crystal; system; method; mean distance from C to 3 N neighbours (for the defect's C) [Å]
beta-N4Si3; germanium-carbon pair (Ge(Si)–C(Si)), C1 geometry, q = +1; PBEsol at r²SCAN's lattice; 1.392